{"compound": "CdZn2O3", "space_group": "Cm", "system": "+1.5% uniaxial strain along [100]", "method": "PBE+D3", "computed smallest direct gap [eV]": 0.353}
{"compound": "ZrGeO₄", "space_group": "P-4m2", "system": "in the ZrTiO₄ lattice", "method": "WC", "computed smallest direct gap [eV]": 0.736}
{"compound": "CdZnCl₂Br₂", "space_group": "Cm", "system": "under biaxial strain of +3% in the (100) plane, other dimensions fixed", "method": "HSE06@PBE", "computed smallest direct gap [eV]": 4.258}
{"compound": "Ga₂B₃N₃P₂", "space_group": "Cm", "system": "in the Al₂B₃N₃P₂ lattice", "method": "GGA-PBE", "computed smallest direct gap [eV]": 1.886}